DFT results

r2SCAN+rVV10 gives Zr2Se3S3 (space group No. 6) (at 300 K) a κ_lat (a axis) of 7.2 W m-1 K-1, a lattice thermal conductivity along the b axis of 16 W m-1 K-1 and a phonon thermal conductivity parallel to c of 1.3 W m-1 K-1. r2SCAN predicts that Ce2N2Se (space group No. 164) (at 600 K) has a κ_lat (a axis) of 6.8 W m-1 K-1, a lattice thermal conductivity along the b axis of 6.8 W m-1 K-1 and a phonon thermal conductivity parallel to c of 4.4 W m-1 K-1. r2SCAN+U gives MnMgAsO6 (space group No. 163) (at 300 K) (remark: metallic, and in good metals electrons carry most of the heat; the lattice part leaves out scattering by electrons, so may be too high) a phonon thermal conductivity (κph) of 8.2 W m-1 K-1, an isotopically pure κph of 8.3 W m-1 K-1, a lattice thermal conductivity κL for 100 nm grains of 5.9 W m-1 K-1, a thermal diffusivity α (lattice only) of 2.7 mm²/s, a constant-volume heat capacity of 3.00 MJ/(m³ K) and a heat-capacity-weighted anharmonic linewidth (% of frequency) of 1.7. r2SCAN+rVV10 gives ScCsGeS3 (space group No. 11) (at 300 K) a phonon thermal conductivity (κph) of 1.8 W m-1 K-1, an isotopically pure κph of 1.8 W m-1 K-1, a lattice thermal conductivity κL for 100 nm grains of 1.4 W m-1 K-1, a thermal diffusivity α (lattice only) of 1.2 mm²/s, a constant-volume heat capacity of 1.43 MJ/(m³ K) and a heat-capacity-weighted anharmonic linewidth (% of frequency) of 2.8.